DFT results

We ran MS1 on a neutral Si-on-Ni antisite in Sr2NiSi3 (Pmm2) (24-atom cell, from the pure elements) (remark: doubtful: it includes the strain energy of another functional's geometry) and found that its formation energy is 0.56 eV. We ran MACE-MPA-0 (machine-learned potential) on neutral interstitial antimony in CdCl6KSb (P312) (27-atom cell, from the pure elements) and found that its formation energy is 1.60 eV. We ran OFR2 on neutral interstitial iridium in Ir3La7 (P63mc) (40-atom cell, Ir-rich) (remark: doubtful: it includes the strain energy of another functional's geometry) and found that its formation energy is -0.87 eV. We ran LDA on a neutral interstitial carbon atom in AgPd9Sn2 (P4/mmm) (24-atom cell, from the pure elements) (remark: doubtful: it includes the strain energy of another functional's geometry) and found that its formation energy is 0.93 eV. We ran LDA on a neutral missing zirconium atom in AlRuZr (P31m) (27-atom cell, from the pure elements) (remark: doubtful: it includes the strain energy of another functional's geometry) and found that its formation energy is 4.11 eV. We ran r²SCAN on a neutral missing calcium atom (14-fold site) in Ag2Ca3Pd (P4/mmm) (24-atom cell, from the pure elements) (remark: doubtful) and found that its formation energy is 1.38 eV. We ran LDA on a neutral missing palladium atom in AsPdY (P31m) (27-atom cell, from the pure elements) (remark: doubtful: it includes the strain energy of another functional's geometry) and found that its formation energy is 1.34 eV. When neutral antisite tellurium on the cadmium sublattice in CdHg3Se3Te (R3m) (32-atom cell, from the pure elements) is calculated with r²SCAN, the formation energy is 2.66 eV. We ran HSE06 on a neutral missing tungsten atom (next to 6 Se) in MoSe2Te4W2 (P3m1) (36-atom cell, from the pure elements) (remark: doubtful: it includes the strain energy of another functional's geometry) and found that its formation energy is 5.04 eV. When a neutral missing strontium atom in Pt3Si2Sr (P63/mmc) (36-atom cell, from the pure elements) is calculated with HSE06 (remark: doubtful: it includes the strain energy of another functional's geometry), the formation energy is 3.93 eV. When a neutral Al-on-Ti antisite (16-fold site) in Ti6Al7 (R-3m) (52-atom cell, Ti-rich) is calculated with MS-B86bl (remark: doubtful: it includes the strain energy of another functional's geometry), the formation energy is 1.86 eV. We ran r²SCAN on a neutral missing ruthenium atom in AgO3Ru (Pmmm) (30-atom cell, from the pure elements) (remark: doubtful) and found that its formation energy is 3.76 eV. When a neutral missing tungsten atom (site 1 of 4) in V5W11 (P4/mmm) (32-atom cell, W-rich) is calculated with HSE06 (remark: doubtful: it includes the strain energy of another functional's geometry), the formation energy is 4.89 eV. When a neutral interstitial lithium atom in Mg2N2Sr (P4mm) (30-atom cell, from the pure elements) is calculated with revTPSS (remark: doubtful: it includes the strain energy of another functional's geometry), the formation energy is 0.89 eV. We ran r²SCAN+rVV10 on a neutral Se-on-Pt antisite in SnPtSe4 (P-3m1) (24-atom cell, from the pure elements) (remark: doubtful: it includes the strain energy of another functional's geometry) and found that its formation energy is 2.12 eV. We ran r²SCAN+D4 on a neutral missing gallium atom (site 2 of 6) in Ga6NP5 (P3m1) (48-atom cell, from the pure elements) (remark: doubtful) and found that its formation energy is 4.37 eV. When neutral antisite molybdenum on the niobium sublattice in MoN3NbZr (P-3m1) (48-atom cell, from the pure elements) is calculated with HSE06 (remark: doubtful: it includes the strain energy of another functional's geometry), the formation energy is 2.03 eV. When a neutral missing yttrium atom in BiPt2Y2 (P4/mbm) (30-atom cell, from the pure elements) is calculated with r²SCAN+SOC (remark: doubtful: it includes the strain energy of another functional's geometry), the formation energy is 4.13 eV. When a neutral missing germanium atom in GeNi3Pd3Si5 (P4mm) (48-atom cell, from the pure elements) is calculated with PBEsol, the formation energy is 1.05 eV. We ran rev-vdW-DF2 on a neutral missing selenium atom (site 1 of 4) in S4Se4SnW3 (Pm) (24-atom cell, from the pure elements) (remark: doubtful: it includes the strain energy of another functional's geometry) and found that its formation energy is 0.37 eV. When neutral interstitial oxygen in HfNbO8Ti2 (C222) (36-atom cell, from the pure elements) is calculated with HSE06 (remark: doubtful: it includes the strain energy of another functional's geometry), the formation energy is -2.04 eV. We ran r²SCAN on a neutral missing titanium atom (4-fold site) in O8SiTi3 (Cm) (36-atom cell, from the pure elements) and found that its formation energy is 15.54 eV. When a neutral missing scandium atom (site 4 of 5) in HfMgSc14 (P4/mmm) (32-atom cell, from the pure elements) is calculated with MACE-MPA-0 (machine-learned potential), the formation energy is 1.78 eV. We ran MACE-MPA-0 (machine-learned potential) on a neutral missing zinc atom (site 2 of 3) in CdPbSe8Zn6 (P-42m) (32-atom cell, from the pure elements) and found that its formation energy is 1.45 eV. We ran PBEsol on a neutral Zn vacancy (5-fold site) in Ba2Au4Zn3Ga (P-4m2) (30-atom cell, from the pure elements) and found that its formation energy is 0.65 eV. We ran SevenNet-0 (machine-learned potential) on a neutral missing oxygen atom (site 1 of 4) in HfO8Sn3 (P2) (24-atom cell, from the pure elements) and found that its formation energy is 4.31 eV. We ran OFR2 on neutral antisite yttrium on the magnesium sublattice in MgS4Y2 (Cmc21) (28-atom cell, from the pure elements) (remark: doubtful: it includes the strain energy of another functional's geometry) and found that its formation energy is -1.36 eV. When neutral antisite molybdenum on the zirconium sublattice in HfMoN3Zr (P63mc) (48-atom cell, from the pure elements) is calculated with PBEsol, the formation energy is 2.57 eV. We ran r²SCAN on a neutral missing vanadium atom in AlVO4 (aluminum orthovanadate) (Pnc2) (24-atom cell, from the pure elements) and found that its formation energy is 14.95 eV. We ran r²SCAN+SOC on neutral antisite calcium on the lanthanum sublattice in CaLaRuY2 (P4/mmm) (30-atom cell, from the pure elements) (remark: doubtful: it includes the strain energy of another functional's geometry) and found that its formation energy is 0.12 eV. We ran PBEsol on neutral antisite gallium on the scandium sublattice (next to 3 N) in CGa2NSc4 (P-3m1) (32-atom cell, from the pure elements) and found that its formation energy is 2.58 eV. We ran PET-OMat-S (machine-learned potential) on a neutral missing silicon atom (5-fold site) in IrPtSi2Y (P4/nmm) (40-atom cell, from the pure elements) and found that its formation energy is 3.53 eV.